Computed values

compound; space group; case; functional; result; observed
V3SeI7; P3m1; -; r2SCAN+rVV10; "ρ 5.48 g/cm^3; energy relative to competing phases 34 meV atom⁻¹; crystal binding energy relative to isolated atoms 3.23 eV atom⁻¹"; -
tetragonal Sr2CoOsO6; -; -; DFT-r2SCAN; "ρ 7.16 g/cm^3; energy relative to competing phases -22 meV atom⁻¹; crystal binding energy relative to isolated atoms 5.45 eV atom⁻¹; density of states at the Fermi energy 0.41 per eV per atom"; -
RbBi2CuTe4; Cmcm; -; r2SCAN+rVV10; "ρ 6.67 g/cm^3; energy relative to competing phases 41 meV atom⁻¹; crystal binding energy relative to isolated atoms 2.93 eV atom⁻¹"; -
TlAsO3; P-31c; -; r2SCAN+rVV10; "ρ 6.99 g/cm^3; energy relative to competing phases -28 meV atom⁻¹; crystal binding energy relative to isolated atoms 4.08 eV atom⁻¹"; -
Sc2CoIn; P4/mmm; -; DFT-r2SCAN; "ρ 5.73 g/cm^3; energy relative to competing phases -9 meV atom⁻¹; crystal binding energy relative to isolated atoms 4.26 eV atom⁻¹; density of states at the Fermi energy 0.44 per eV per atom"; -
Ca2Pt2Zn; C2/c; -; DFT-r2SCAN; "ρ 8.44 g/cm^3; energy relative to competing phases 8 meV atom⁻¹; crystal binding energy relative to isolated atoms 4.34 eV atom⁻¹; density of states at the Fermi energy 0.34 per eV per atom"; -
Ti2Pt2BeSi; Pmc21; spin polarization neglected; r2SCAN+rVV10; "ρ 10.40 g/cm^3; crystal binding energy relative to isolated atoms 6.06 eV atom⁻¹; density of states at the Fermi energy 0.633 per eV per atom"; -
C5H5NCl2; Cm; -; r2SCAN+D4; "ρ 1.49 g/cm^3; energy relative to competing phases 361 meV atom⁻¹"; -
double perovskite Sr2InTaO6; -; -; DFT-r2SCAN; "ρ 7.01 g/cm^3; energy relative to competing phases -43 meV atom⁻¹; crystal binding energy relative to isolated atoms 6.08 eV atom⁻¹"; -
Ba8Mn13Pd3O40; P-1; -; r2SCAN+U; "ρ 5.53 g/cm^3; energy relative to competing phases 23 meV atom⁻¹"; -
CaSn(BO3)2; R-3; -; DFT-r2SCAN; "ρ 4.17 g/cm^3; crystal binding energy relative to isolated atoms 6.11 eV atom⁻¹"; density = 4.2 g/cm³ (nordenskiöldine, dolomite type, natural mineral)
SnBiAsTe; R-3m; -; r2SCAN+rVV10; "ρ 7.62 g/cm^3; energy relative to competing phases 34 meV atom⁻¹; crystal binding energy relative to isolated atoms 3.02 eV atom⁻¹; density of states at the Fermi energy 0.05 per eV per atom"; -